Calculations on AgSi29N40 (Pm, monoclinic) with r²SCAN yield a formation energy of -1.1 eV/atom.
Calculations on Na2CuP (Cmcm, orthorhombic) with r2SCAN+rVV10 yield a shear modulus of 24 GPa and a Young's modulus of 60 GPa.
Calculations on Mg2GeO4 (Fd-3m) with r2SCAN, without spin-orbit coupling, over all directions yield an electron effective mass of 0.36 m_e.
With r²SCAN, we obtain for the (010) surface plane of Mg3SeS2 (Cc, monoclinic) (remark: on (010), next to Mg and S) a barrier to splitting adsorbed H2 in r2SCAN of 1.38 eV, a barrier to splitting gaseous H2 in r2SCAN of 1.237 eV, an energy of H2's fragments side by side in r2SCAN of 0.87 eV and a transition-state energy for splitting H2 in r2SCAN of 1.24 eV.
With r²SCAN, we obtain for FeCo4Al (C2/m) a root-mean-square Fermi velocity of 4.27 10⁵ m/s, a plasma frequency along a of 5.76 eV, a plasma frequency along b of 5.69 eV and a plasma frequency along c of 5.90 eV.
With r²SCAN, we obtain for the (110) surface plane of Cu5Au4 (I4/mmm, tetragonal) (remark: on (110), O next to Au and Cu, H to Au) an energy of H2O's fragments side by side in r2SCAN of 0.59 eV.
With r2SCAN+rVV10, we obtain for the (010) surface of PdGa15Ge4Sb8Te4 (Cm) a surface energy of 0.7 J/m2.
Calculations on the (100) surface of Rh4Be3Si (I4/mmm) with r²SCAN yield a work function of 4.9 eV.
Calculations on YFe5Al7 (Imm2, orthorhombic) (ion: Al, by: vacancy, directions: 1) with a learned potential (on structures that it relaxed and DFT didn't) yield a migration barrier for Al by vacancies along the easiest path, by a learned potential of 0.62 eV.
Calculations on Sc2RhGa (P4/mmm, tetragonal) with r²SCAN yield a volume of 18 Å³/atom.
Calculations on the (110) surface plane of ordered In0.5Ga0.5N (Pna21, orthorhombic) with r²SCAN yield a surface energy of 1.7 J/m2.
With r²SCAN, we obtain for Zr4Co3Ni (Im-3m, cubic) a largest atomic moment of 1.54 μB, a magnetisation of 0.26 T, a size of the spin polarisation at Fermi level of 27 % and a lead of parallel spins over the best other order of 31 meV per magnetic atom.